{"formula": "Ra3In2O5Cl2", "sg": "I4/mmm", "xc": "DFT (r2SCAN)", "distance to the next valence band [eV]": 0.00}
{"formula": "KBS3", "sg": "P2_1/c", "xc": "DFT (r2SCAN)", "distance to the next valence band [eV]": 0.12}
{"formula": "TlHBr2", "sg": "I4/mcm", "xc": "r²SCAN+rVV10", "distance to the next valence band [eV]": 0.69}
{"formula": "Hg11Ga4P4Cl16", "sg": "C2/m", "xc": "r²SCAN+rVV10", "distance to the next valence band [eV]": 0.60}
{"formula": "Na2Sn(OH)6", "sg": "R-3", "xc": "r²SCAN+rVV10", "distance to the next valence band [eV]": 0.16}
{"formula": "Tl2BiSbTe4", "sg": "P2/m", "xc": "r²SCAN+rVV10", "distance to the next valence band [eV]": 0.34}
{"formula": "Rb5InI6", "sg": "C2/m", "xc": "r²SCAN+rVV10", "distance to the next valence band [eV]": 0.92}
{"formula": "LiZnP3O9", "sg": "P212121", "xc": "DFT (r2SCAN)", "distance to the next valence band [eV]": 0.00}
{"formula": "ZnGeAsP", "sg": "Cc", "xc": "DFT (r2SCAN)", "distance to the next valence band [eV]": 0.05}
{"formula": "N2S3O", "sg": "Cc", "xc": "r²SCAN+rVV10", "distance to the next valence band [eV]": 0.00}
{"formula": "C12H10O16Tb2", "sg": "P-1", "xc": "r²SCAN+rVV10", "distance to the next valence band [eV]": 0.00}
{"formula": "LiAg2CuBr4", "sg": "Pmn2_1", "xc": "r²SCAN+rVV10", "distance to the next valence band [eV]": 0.00}
{"formula": "TmPaGe2O8", "sg": "I-4m2", "xc": "DFT (r2SCAN)", "distance to the next valence band [eV]": 0.00}
{"formula": "apatite-type Cd5(PO4)3Cl", "xc": "DFT (r2SCAN)", "distance to the next valence band [eV]": 0.36}
{"formula": "Ca6AsP2Cl3", "sg": "C2/m", "xc": "r²SCAN+rVV10", "distance to the next valence band [eV]": 0.00}
{"formula": "C6H4PbS2", "sg": "P2_1/c", "xc": "r²SCAN+rVV10", "distance to the next valence band [eV]": 0.00}